DFT results

With a mean-field microkinetic model on rev-vdW-DF2 (worse than guessing on published processes), we obtain for the Rh(Me-amd)(CO)₂/CH₃OH process for thermal Rh ALD on Rh(111) (doses: 10 Pa for 2 s then 100 Pa for 10 s, with 5 s purges, Me-amd: N,N'-dimethylacetamidinate) (remark: this model missed its lab check; the model has no sink for the precursor's carbon, so any that stays limits growth; unlimited, CVD-like growth from an endless supply of gas, with solid C favoured) a net Rh growth per cycle (300 °C) of 3.6 atoms/nm² and a net Rh growth per cycle (400 °C) of 28 atoms/nm².